First-principles data

Task: estimate the optB86b-vdW result for a bilayer of H-WSTe (Te-W-S from the bottom) on H-WSTe (S-W-Te from the bottom) midway between AbA BaB and AbA CbC stacking (sites lettered from the bottom, anions in capitals) (remark: not checked against measurements; sensitive to the choice of valence shells).
Answer: energy difference ΔE with respect to the AbA BaB stacking order 41.92 meV per unit cell and interlayer gap Δz between the interfacial atomic planes 3.748 angstrom

Q: What does r2SCAN+rVV10 give for a bilayer of H-WSeTe (Se-W-Te from the bottom) with its upper layer shifted 7/12 of the cell's long diagonal from AbA AcA stacking (sites lettered from the bottom, anions in capitals, AbA BaB is at 1/3) (remark: not checked against measurements)?
A: The energy difference ΔE with respect to the AbA BaB stacking order is 32.79 meV per unit cell, the interlayer gap Δz between the interfacial atomic planes is 3.571 angstrom and the out-of-plane potential difference (top minus bottom, in vacuum) is 1371.7 mV.

Q: What does r2SCAN+rVV10 give for a bilayer of H-MoSeTe (Se-Mo-Te from the bottom) on H-MoSeTe (Te-Mo-Se from the bottom) with its upper layer shifted 7/12 of the cell's long diagonal from AbA AcA stacking (sites lettered from the bottom, anions in capitals, AbA BaB is at 1/3) (remark: not checked against measurements)?
A: The energy difference ΔE with respect to the AbA BaB stacking order is 17.02 meV per unit cell and the interlayer gap Δz between the interfacial atomic planes is 3.261 angstrom.

Task: estimate the rev-vdW-DF2 result for a bilayer of H-MoSTe (Te-Mo-S from the bottom) on H-MoSTe (S-Mo-Te from the bottom) in AbA CbC stacking (registry given bottom first, anions in caps) (remark: not checked against measurements; sensitive to the choice of valence shells).
Answer: energy difference ΔE with respect to the AbA BaB stacking order 51.78 meV per unit cell and interlayer gap Δz between the interfacial atomic planes 3.807 angstrom